{"compound": "amorphous Ta3N5 network", "system": "reaction Ta-N + HCl → Ta-Cl + H-N of one molecule with one Ta-N bond, at one 1.89 Å bond picked for a low transition state, with the attacked Ta bonded to 5 N, and the leaving N to 3 Ta at angles of 93° and 172° to the bond, in the product", "method": "r2SCAN+rVV10", "remark": "a learned potential made the glass; other bonds change too; the molecule splits at another bond first; the attacked bond doesn't fully break", "Bader charge of the attacked Ta [e]": 2.56, "Bader charge of the leaving N [e]": -1.48, "Bader charge of the molecule's Cl [e]": -0.60, "Bader charge of the transferred H [e]": 0.46}
{"compound": "amorphous Ta2O5 network", "system": "reaction Ta-O + CH3OH → Ta-OCH3 + H-O of one molecule with one Ta-O bond, at one 1.84 Å bond picked as typical, with the attacked Ta bonded to 6 O, and the leaving O to 2 Ta at an angle of 145° to the bond, in the product", "method": "r2SCAN+rVV10", "remark": "a learned potential made the glass; other bonds change too; the attacked bond doesn't fully break", "Bader charge of the attacked Ta [e]": 2.97, "Bader charge of the leaving O [e]": -1.28, "Bader charge of the molecule's O [e]": -1.17, "Bader charge of the transferred H [e]": 0.66}